DFT results

## individual Na adatom on the (2×1) reconstruction of Ge(100) with all dimer atoms singly H-terminated
transition-state theory on r²SCAN+rVV10 results
remark: this method missed its lab check on barriers; it lies within the top layers, so is no ordinary adatom; may depend on the cell and k-mesh
single-path hopping rate in the second most favorable direction at 25 °C: 1.3e+06 s⁻¹
single-path hopping rate in the second most favorable direction at 100 °C: 1.9e+07 s⁻¹
single-path hopping rate in the second most favorable direction at 250 °C: 4.4e+08 s⁻¹
single-path hopping rate in the second most favorable direction at 400 °C: 2.5e+09 s⁻¹

## single palladium atom supported on bare m-ZrO$_{2}$(-111)
transition-state theory on PBEsol with r²SCAN+rVV10's prefactor results
remark: the same calculation in r2SCAN+rVV10 missed its lab check on barriers
single-path hopping rate in the second most favorable direction at 25 °C: 16 s⁻¹
single-path hopping rate in the second most favorable direction at 100 °C: 3100 s⁻¹
single-path hopping rate in the second most favorable direction at 250 °C: 1.3e+06 s⁻¹
single-path hopping rate in the second most favorable direction at 400 °C: 3.6e+07 s⁻¹

## B adatom on W(100)
transition-state theory on PBEsol with r²SCAN+rVV10's prefactor results
remark: the same calculation in r2SCAN+rVV10 missed its lab check on barriers; the prefactor is assumed, and may be tenfold off
single-path hopping rate in the second most favorable direction at 25 °C: 1.7e-23 s⁻¹
single-path hopping rate in the second most favorable direction at 100 °C: 2.9e-16 s⁻¹
single-path hopping rate in the second most favorable direction at 250 °C: 5e-08 s⁻¹
single-path hopping rate in the second most favorable direction at 400 °C: 0.0019 s⁻¹

## one Pt adatom on the Cu(110) surface biaxially compressed by 1.5%
transition-state theory on RPBE with r²SCAN+rVV10's prefactor results
remark: not checked against measurements
single-path hopping rate in the second most favorable direction at 25 °C: 9.6e-18 s⁻¹
single-path hopping rate in the second most favorable direction at 100 °C: 7.7e-12 s⁻¹
single-path hopping rate in the second most favorable direction at 250 °C: 4.2e-05 s⁻¹
single-path hopping rate in the second most favorable direction at 400 °C: 0.23 s⁻¹

## lone Mg ad-atom directly on AlN(10-10), with no layer in between
transition-state theory on PBEsol with r²SCAN+rVV10's prefactor results
remark: the same calculation in r2SCAN+rVV10 missed its lab check on barriers
single-path hopping rate in the second most favorable direction at 25 °C: 0.087 s⁻¹
single-path hopping rate in the second most favorable direction at 100 °C: 73 s⁻¹
single-path hopping rate in the second most favorable direction at 250 °C: 160000 s⁻¹
single-path hopping rate in the second most favorable direction at 400 °C: 1.2e+07 s⁻¹

## Co adatom on Ru(10-10)
transition-state theory on PBEsol results
remark: the same calculation in r2SCAN+rVV10 missed its lab check on barriers
single-path hopping rate in the second most favorable direction at 25 °C: 3.8e-06 s⁻¹
single-path hopping rate in the second most favorable direction at 100 °C: 0.014 s⁻¹
single-path hopping rate in the second most favorable direction at 250 °C: 170 s⁻¹
single-path hopping rate in the second most favorable direction at 400 °C: 31000 s⁻¹

## B adatom on Mo(211)
transition-state theory on RPBE with r²SCAN+rVV10's prefactor results
remark: the same calculation in r2SCAN+rVV10 missed its lab check on barriers; the saddle lies beneath the surface; the prefactor is assumed, and may be tenfold off
single-path hopping rate in the second most favorable direction at 25 °C: 3.4e-16 s⁻¹
single-path hopping rate in the second most favorable direction at 100 °C: 1.7e-10 s⁻¹
single-path hopping rate in the second most favorable direction at 250 °C: 0.00057 s⁻¹
single-path hopping rate in the second most favorable direction at 400 °C: 2.3 s⁻¹

## individual Sb adatom on the (2×1) reconstruction of Si(100) with all dimer atoms singly H-terminated
transition-state theory on HSE06//r²SCAN+rVV10 with r²SCAN+rVV10's prefactor results
remark: the same calculation in r2SCAN+rVV10 missed its lab check on barriers
single-path hopping rate in the second most favorable direction at 25 °C: 3.4e-22 s⁻¹
single-path hopping rate in the second most favorable direction at 100 °C: 2.4e-15 s⁻¹
single-path hopping rate in the second most favorable direction at 250 °C: 1.5e-07 s⁻¹
single-path hopping rate in the second most favorable direction at 400 °C: 0.0032 s⁻¹

## a single O adatom on bare NiSi(010), in the setting Pnma, whose b is the shortest axis
transition-state theory on r²SCAN+rVV10 results
remark: this method missed its lab check on barriers; probably depends on the cell's size; the thin slab distorts; the surface is metastable, as it has a lower form
single-path hopping rate in the second most favorable direction at 25 °C: 3.5e-37 s⁻¹
single-path hopping rate in the second most favorable direction at 100 °C: 2.9e-27 s⁻¹
single-path hopping rate in the second most favorable direction at 250 °C: 5.8e-16 s⁻¹
single-path hopping rate in the second most favorable direction at 400 °C: 1.1e-09 s⁻¹

## Ge adatom on Al(110)
transition-state theory on RPBE with r²SCAN+rVV10's prefactor results
remark: the same calculation in r2SCAN+rVV10 missed its lab check on barriers
single-path hopping rate in the second most favorable direction at 25 °C: 1.1 s⁻¹
single-path hopping rate in the second most favorable direction at 100 °C: 320 s⁻¹
single-path hopping rate in the second most favorable direction at 250 °C: 200000 s⁻¹
single-path hopping rate in the second most favorable direction at 400 °C: 7e+06 s⁻¹

## a single H adatom on Ir(110)
transition-state theory on RPBE with PBEsol's prefactor results
remark: the same calculation in r2SCAN+rVV10 missed its lab check on barriers
single-path hopping rate in the second most favorable direction at 25 °C: 1.8e+07 s⁻¹
single-path hopping rate in the second most favorable direction at 100 °C: 2.8e+08 s⁻¹
single-path hopping rate in the second most favorable direction at 250 °C: 6.9e+09 s⁻¹
single-path hopping rate in the second most favorable direction at 400 °C: 4.3e+10 s⁻¹

## lone S ad-atom directly on InAs(110), with no layer in between
transition-state theory on HSE06//r²SCAN+rVV10 with r²SCAN+rVV10's prefactor results
remark: the same calculation in r2SCAN+rVV10 missed its lab check on barriers
single-path hopping rate in the second most favorable direction at 25 °C: 5.5e-11 s⁻¹
single-path hopping rate in the second most favorable direction at 100 °C: 2.3e-06 s⁻¹
single-path hopping rate in the second most favorable direction at 250 °C: 0.45 s⁻¹
single-path hopping rate in the second most favorable direction at 400 °C: 380 s⁻¹